Simulation summary

Crystal	Space group	System	expt.	Functional	ε(0)
TiSi3C4	P3m1	-	-	GGA-PBEsol	15.2
Pb3O4	Pbam	ε_[010] = +4.5%, uniaxial	unstrained Pb3O4 (P42/mbc): static permittivity = 17.8 (at 400 MHz)	r²SCAN	24.9